Simulation summary

At the r²SCAN+rVV10 level, Cs2OsCl4F2 [I4/mmm, No. 139] shows a V/N of 27.2 A^3/atom.